Computed values

| formula | space group | case | method | remark | result |
|---|---|---|---|---|---|
| AuCuBa₂ | Pmc2₁ | - | r2SCAN | - | plasma energy ħω_p 2.4 eV; square root of the mean-square Fermi velocity 0.33 ×10⁶ m/s; ω_log 6.8 meV; coupling-weighted RMS phonon energy 8.1 meV; electron-phonon coupling constant λ times mean square phonon energy 23 meV²; energy below which phonons contribute 50% of the EPC constant λ 7.2 meV |
| strontium hexafluorotitanate (SrTiF₆) | Fm3̄m | p-type carriers | r²SCAN + spin-orbit coupling | The holes are so heavy that they may hop rather than move in bands, which the calculation assumes | S at carrier concentration 1e+18 cm⁻³ and T = 600 K 898 μV/K; S at carrier concentration 1e+19 cm⁻³ and T = 600 K 699 μV/K; S at carrier concentration 1e+20 cm⁻³ and T = 600 K 501 μV/K; S at carrier concentration 1e+21 cm⁻³ and T = 600 K 302 μV/K |
| ZrPO₄F | C2/c | for T = 600 K | r2SCAN | - | phonon frequency below which 50% of the heat is carried 65 cm^-1; phonon frequency below which 90% of the heat is carried 321 cm^-1 |
| BaLi₂Si | Pmmn | - | HSE06 + spin-orbit coupling | - | intrinsic Seebeck coefficient along the c axis at 300 K -116 μV/K; intrinsic Seebeck coefficient along the c axis at 600 K -147 μV/K; intrinsic Seebeck coefficient along the c axis at 900 K -159 μV/K |